DFT results

HSE06 hybrid DFT run on trigonal tantalum tungsten nitride (TaWN) (P31m) finished: density of states within about 0.4 eV of the Fermi level = 0.326 states/eV per atom
DFT-LDA run on trigonal magnesium zinc aluminum germanide (Mg3ZnAl3Ge2) (P31m), neutral antisite zinc on the aluminum sublattice (Zn_Al), 27 atoms per supercell finished: density of states within about 0.4 eV of the Fermi level = 0.274 states/eV per atom
HSE06 hybrid DFT run on trigonal Hf-Co-Cu-Al compound Hf2CoCu3Al2 (P3m1), neutral cobalt vacancy (V_Co), 32 atoms per supercell finished: density of states within about 0.4 eV of the Fermi level = 0.369 states/eV per atom
SOGGA run on Pt3SeTe5 (P31m) (remark: doubtful: it relaxed to a cell whose proportions differ from the given one's by over 8%) finished: density of states within about 0.4 eV of the Fermi level = 0.382 states/eV per atom
r2SCAN meta-GGA run on tetragonal Hf-Mn-Ir compound Hf3MnIr2 (P4/mmm), neutral interstitial boron (B_i), 24 atoms per supercell finished: density of states within about 0.4 eV of the Fermi level = 0.457 states/eV per atom
r²SCAN+SOC run on Zr4IrGa (I422), neutral Ir vacancy, 24-atom cell finished: density of states within about 0.4 eV of the Fermi level = 0.999 states/eV per atom
optB88-vdW run on V7Co (Im-3m) finished: density of states within about 0.4 eV of the Fermi level = 1.357 states/eV per atom
DFT-LDA run on A15 Nb3Si (Pm-3n), substitutional rhenium on the niobium site (Re_Nb), on 1 of 24 sublattice sites finished: density of states within about 0.4 eV of the Fermi level = 1.013 states/eV per atom
r2SCAN meta-GGA run on Mn2CoGa (F-43m), Ti substituting for Co, 12.5% Ti (remark: doubtful) finished: density of states within about 0.4 eV of the Fermi level = 0.563 states/eV per atom, spin polarisation near the Fermi level = -16.96 %, net spin moment of the cell = 60.18 μB, largest spin moment on one atom = 3.648 μB
vdW-DF3-opt1 run on tetragonal silver copper iodide (AgCu2I4) (P-42m), substitutional cadmium on the copper site (Cd_Cu), on 1 of 8 sublattice sites finished: density of states within about 0.4 eV of the Fermi level = 0.696 states/eV per atom
DFT-LDA run on monoclinic ordered Zr0.5Hf0.5S1.5Te0.5 (Cm) finished: density of states within about 0.4 eV of the Fermi level = 0.183 states/eV per atom
DFT (PBEsol) run on Heusler InAu2Er, neutral indium vacancy (V_In), 32 atoms per supercell finished: density of states within about 0.4 eV of the Fermi level = 1.594 states/eV per atom, spin polarisation near the Fermi level = -74.45 %, net spin moment of the cell = 20.41 μB, largest spin moment on one atom = 2.539 μB
MS-PBEl run on rhombohedral Ca-Pd-Sn compound Ca2Pd3Sn2 (R3m), neutral tin vacancy (V_Sn) (11-fold site), 28 atoms per supercell finished: density of states within about 0.4 eV of the Fermi level = 0.461 states/eV per atom
r2SCAN meta-GGA run on orthorhombic lanthanum platinum gallium germanide (LaPtGa2Ge) (Fmm2) finished: density of states within about 0.4 eV of the Fermi level = 0.320 states/eV per atom, energy of mixing from LaPtGa3 and LaPtGe3 in the I4mm structure = -55.04 meV/atom
HSE06 hybrid DFT run on monoclinic Ni6Pt2Fe6CoMn (Cm) finished: density of states within about 0.4 eV of the Fermi level = 0.347 states/eV per atom, spin polarisation near the Fermi level = -44.23 %, largest spin moment on one atom = 3.876 μB
r2SCAN meta-GGA run on tetragonal hafnium silicide (Hf3Si2) (P4/mbm), substitutional tin on the silicon site (Sn_Si), on 1 of 12 sublattice sites finished: density of states within about 0.4 eV of the Fermi level = 0.618 states/eV per atom
r²SCAN+SOC run on rhombohedral ordered Zr0.4Ti0.6C (R-3m), neutral zirconium vacancy (V_Zr), 40 atoms per supercell finished: density of states within about 0.4 eV of the Fermi level = 0.263 states/eV per atom
r²SCAN+SOC run on tetragonal Mg-W-Rh compound MgWRh2 (P4/mmm), substitutional zirconium on the tungsten site (Zr_W), on 1 of 8 sublattice sites finished: density of states within about 0.4 eV of the Fermi level = 0.540 states/eV per atom
HSE06 hybrid DFT run on tetragonal In-Sn compound InSn3 (I4/mmm), substitutional silver on the indium site (Ag_In), on 1 of 9 sublattice sites finished: density of states within about 0.4 eV of the Fermi level = 0.463 states/eV per atom
rVV10 run on rhombohedral Al2B5N5As2 (R3m), substitutional phosphorus on the nitrogen site (P_N) (site 4 of 5), doped with 20% phosphorus finished: density of states within about 0.4 eV of the Fermi level = 0.088 states/eV per atom
r2SCAN meta-GGA run on monoclinic Ti-Nb-Co-Cu compound TiNbCo8Cu2 (Cm), substitutional palladium on the copper site (Pd_Cu) (next to 12 Co, 3 Cu and 1 Nb), on 1 of 6 sublattice sites (remark: doubtful) finished: density of states within about 0.4 eV of the Fermi level = 0.976 states/eV per atom, spin polarisation near the Fermi level = -45.19 %, largest spin moment on one atom = 1.977 μB
HSE06 hybrid DFT run on orthorhombic Ti-Nb-Mn compound Ti3NbMn4 (Pmmm) finished: density of states within about 0.4 eV of the Fermi level = 0.816 states/eV per atom
HSE12s run on hexagonal V-W-Rh compound VWRh6 (P-6m2), neutral interstitial nitrogen (N_i), 24 atoms per supercell finished: density of states within about 0.4 eV of the Fermi level = 0.567 states/eV per atom
AM05 run on orthorhombic Hf-Ga-Al compound Hf2Ga2Al (Fdd2), neutral interstitial nitrogen (N_i), 30 atoms per supercell finished: density of states within about 0.4 eV of the Fermi level = 0.405 states/eV per atom
HSE06 hybrid DFT run on orthorhombic Nb-Ag compound Nb3Ag2 (Fmmm) finished: density of states within about 0.4 eV of the Fermi level = 0.516 states/eV per atom
HSE12 run on hexagonal ScYCSe (P63mc), neutral yttrium self-interstitial (Y_i), 32 atoms per supercell finished: density of states within about 0.4 eV of the Fermi level = 0.212 states/eV per atom
TM run on hexagonal palladium gold oxide (PdAuO2) (P63/mmc) finished: density of states within about 0.4 eV of the Fermi level = 0.576 states/eV per atom
optB88-vdW run on tetragonal Zr-Ni-Al compound Zr2NiAl8 (P4/mmm), neutral antisite zirconium on the aluminum sublattice (Zr_Al) (site 2 of 3), 44 atoms per supercell finished: density of states within about 0.4 eV of the Fermi level = 0.382 states/eV per atom
DFT (PBEsol) run on tetragonal Y-Pd-Ga compound YPd3Ga4 (P4/mmm), substitutional silicon on the gallium site (Si_Ga), on 1 of 16 sublattice sites finished: density of states within about 0.4 eV of the Fermi level = 0.461 states/eV per atom
HISS run on rhombohedral ordered LaTe0.75S0.25 (R-3m), neutral sulfur vacancy (V_S), 32 atoms per supercell finished: density of states within about 0.4 eV of the Fermi level = 0.506 states/eV per atom
BLYP run on TaGe2 (P3212), Bi substituting for Ge, 1 in 18 finished: density of states within about 0.4 eV of the Fermi level = 0.329 states/eV per atom
GAM run on tetragonal Cu-In-Bi compound CuIn6Bi (P4/mmm) finished: density of states within about 0.4 eV of the Fermi level = 0.445 states/eV per atom